DFT results

Crystal & Case & Functional & Remark & Result \\
\hline
amorphous In-Ga oxide (In:Ga = 1:2) & Ga atom (neighbours O at 1.84, 1.89 and 1.91 Å; H at 1.52 Å; nearest metal Ga at 2.68 Å; 1.52 Å from the defect) at an O vacancy holding one H (charge -1; as H on metal; the missing O was bonded to 2 In and 2 Ga; nearest metals In at 1.8 Å, Ga at 2.0 Å, In at 2.1 Å, Ga at 2.5 Å and Ga at 3.7 Å) & LAK on r²SCAN geometries & such values missed their lab check; a learned potential made the glass; metals trap two of the electrons, and in HSE06 such forms are almost never as stable as charge +1; the sign means little, as η is near 1 & quadrupole coupling C_Q of ⁷¹Ga 27.9 MHz; field-gradient asymmetry η 0.94 \\
amorphous In-Ga-Zn-O (In:Ga:Zn = 2:1:2) & Ga atom (bonded to 4 O; 1.58 Å from the defect) at an O vacancy (charge +2; the missing O was bonded to 2 In, 1 Ga and 1 Zn; nearest metals Ga at 1.6 Å, Zn at 2.1 Å, In at 2.6 Å, In at 2.8 Å and Zn at 3.4 Å) & HSE06 on r²SCAN geometries & such values missed their lab check; a learned potential made the glass & quadrupole coupling C_Q of ⁷¹Ga 26.0 MHz \\
amorphous Ga-Zn oxide (Ga:Zn = 5:1) & Ga atom (bonded to 4 O and 1 H; to 5 O without the defect; 1.74 Å from the defect) at interstitial H (charge -1; as H on metal; nearest metals Zn at 1.7 Å, Ga at 1.7 Å, Zn at 2.5 Å, Ga at 2.9 Å and Ga at 3.1 Å) & LAK on r²SCAN geometries & such values missed their lab check; a learned potential made the glass; usually not the lowest form at this charge & quadrupole coupling C_Q of ⁷¹Ga -25.0 MHz \\
gallium zinc oxide (amorphous, 2 Ga per 1 Zn) & Ga atom (bonded to 5 O; to 4 O without the defect; 3.62 Å from the defect) at an O vacancy (charge +2; the missing O was bonded to 2 Ga and 1 Zn; nearest metals Ga at 1.9 Å, Ga at 2.0 Å, Zn at 2.0 Å, Zn at 3.2 Å and Ga at 3.3 Å) & LAK on r²SCAN geometries & such values missed their lab check; a learned potential made the glass; includes a lasting rearrangement of the glass & quadrupole coupling C_Q of ⁷¹Ga 12.8 MHz \\
amorphous Ga2O3 & Ga atom (neighbours O at 1.90, 1.93 and 1.99 Å; H at 1.51 Å; nearest metal Ga at 2.94 Å; 1.51 Å from the defect) at an O vacancy holding one H (charge +1; as H on metal; the missing O was bonded to 3 Ga; nearest metals Ga at 1.6 Å, Ga at 2.8 Å, Ga at 3.0 Å, Ga at 3.1 Å and Ga at 3.3 Å) & r²SCAN & such values missed their lab check; a learned potential made the glass; the sign means little, as η is near 1 & quadrupole coupling C_Q of ⁷¹Ga 41.3 MHz; field-gradient asymmetry η 0.92 \\
indium gallium oxide (amorphous, 1 In per 5 Ga) & Ga atom (bonded to 5 O; 3.09 Å from the defect) at interstitial H (charge -1; as a hydroxyl; nearest metals Ga at 2.3 Å, Ga at 2.5 Å, Ga at 2.6 Å, Ga at 2.7 Å and Ga at 2.9 Å) & HSE06 on r²SCAN geometries & such values missed their lab check; a learned potential made the glass; metals trap two of the electrons, and in HSE06 such forms are almost never as stable as charge +1; includes a lasting rearrangement of the glass & quadrupole coupling C_Q of ⁷¹Ga -19.2 MHz \\
amorphous In-Ga-Zn-O (In:Ga:Zn = 1:1:2) & Ga atom (bonded to 4 O; 3.18 Å from the defect) at an O vacancy holding one H (charge -1; as H on metal; the missing O was bonded to 1 In, 1 Ga and 1 Zn; nearest metals Ga at 1.7 Å, In at 2.2 Å, Zn at 2.4 Å, Zn at 3.1 Å and Zn at 3.2 Å) & HSE06 on r²SCAN geometries & such values missed their lab check; a learned potential made the glass; it may ionize in a larger cell; metals trap two of the electrons, and in HSE06 such forms are almost never as stable as charge +1 & quadrupole coupling C_Q of ⁷¹Ga -15.9 MHz \\
amorphous In-Ga-Zn-O (In:Ga:Zn = 1:2:1) & Ga atom (bonded to 5 O; 2.51 Å from the defect) at interstitial H (charge +1; as a hydroxyl; nearest metals Zn at 2.4 Å, Ga at 2.5 Å, In at 2.7 Å, Zn at 2.8 Å and Zn at 2.9 Å) & r²SCAN & such values missed their lab check; a learned potential made the glass & quadrupole coupling C_Q of ⁷¹Ga -12.9 MHz; field-gradient asymmetry η 0.59 \\
amorphous In-Ga-Zn-O (In:Ga:Zn = 1:4:1) & Ga atom (bonded to 4 O; 3.82 Å from the defect) at interstitial H (charge -1; as a hydroxyl; nearest metals Ga at 2.3 Å, Zn at 2.6 Å, Ga at 2.6 Å, In at 2.8 Å and Zn at 2.9 Å) & LAK on r²SCAN geometries & such values missed their lab check; a learned potential made the glass; metals trap two of the electrons, and in HSE06 such forms are almost never as stable as charge +1; includes a lasting rearrangement of the glass & quadrupole coupling C_Q of ⁷¹Ga -17.2 MHz \\
gallium zinc oxide (amorphous, 1 Ga per 1 Zn) & Ga atom (neighbours O at 1.83, 1.85, 1.86 and 1.98 Å; nearest metal Zn at 3.01 Å; 3.7 Å from the defect) at interstitial H (charge +1; as a hydroxyl; nearest metals Ga at 2.4 Å, Zn at 2.4 Å, Ga at 3.0 Å, Zn at 3.1 Å and Zn at 3.5 Å) & HSE06 on r²SCAN geometries & such values missed their lab check; a learned potential made the glass & quadrupole coupling C_Q of ⁷¹Ga 23.4 MHz; field-gradient asymmetry η 0.66 \\
low-density non-crystalline InGaZnO4 (mass density 5.53 g/cm³) & Ga atom (bonded to 4 O; 2.45 Å from the defect) at two interstitial H from a split H2 (charge 0; as one H on metal and a hydroxyl; the metals nearest to either H are Zn at 1.7 Å, Zn at 1.7 Å, Zn at 2.3 Å, Ga at 2.4 Å and Ga at 2.6 Å) & HSE06 on r²SCAN geometries & such values missed their lab check; a learned potential made the glass & quadrupole coupling C_Q of ⁷¹Ga -11.5 MHz \\
amorphous In-Ga-Zn-O (In:Ga:Zn = 2:1:3) & Ga atom (bonded to 4 O at 1.83 to 1.94 Å), undefected host, quenched structure no. 5 & LAK on r²SCAN geometries & such values missed their lab check; a learned potential made the glass & quadrupole coupling C_Q of ⁷¹Ga 17.5 MHz \\
amorphous In-Ga-Zn-O (In:Ga:Zn = 1:3:2) & Ga atom (bonded to 5 O; to 4 O without the defect; 2.73 Å from the defect) at interstitial H (charge -1; as a hydroxyl; nearest metals Zn at 2.7 Å, Ga at 2.7 Å, Ga at 2.9 Å, In at 2.9 Å and Ga at 3.2 Å) & LAK on r²SCAN geometries & such values missed their lab check; a learned potential made the glass; metals trap two of the electrons, and in HSE06 such forms are almost never as stable as charge +1 & quadrupole coupling C_Q of ⁷¹Ga -10.1 MHz \\
indium gallium oxide (amorphous, 3 In per 1 Ga) & Ga atom (bonded to 4 O at 1.82 to 1.86 Å), undefected host, quenched structure no. 8 & r²SCAN with semicore states & such values missed their lab check; a learned potential made the glass; the sign means little, as η is near 1 & quadrupole coupling C_Q of ⁷¹Ga 11.1 MHz \\
indium gallium oxide (amorphous, 2 In per 1 Ga) & Ga atom (bonded to 4 O; 2.94 Å from the defect) at interstitial H (charge -1; as a hydroxyl; nearest metals Ga at 2.5 Å, In at 2.5 Å, In at 2.9 Å, In at 2.9 Å and Ga at 2.9 Å) & HSE06 on r²SCAN geometries & such values missed their lab check; a learned potential made the glass; metals trap two of the electrons, and in HSE06 such forms are almost never as stable as charge +1; includes a lasting rearrangement of the glass & quadrupole coupling C_Q of ⁷¹Ga -15.3 MHz \\
amorphous In-Ga-Zn-O (In:Ga:Zn = 2:3:1) & Ga atom (with a share of the trapped electrons; neighbours O at 1.88, 1.90 and 1.95 Å; nearest metal In at 2.63 Å; 1.7 Å from the defect) at an O vacancy (charge 0; the missing O was bonded to 1 In, 2 Ga and 1 Zn; nearest metals In at 1.6 Å, Ga at 1.7 Å, Ga at 2.3 Å, Zn at 2.8 Å and Ga at 3.4 Å) & r²SCAN & such values missed their lab check; a learned potential made the glass & quadrupole coupling C_Q of ⁷¹Ga -13.1 MHz; field-gradient asymmetry η 0.41 \\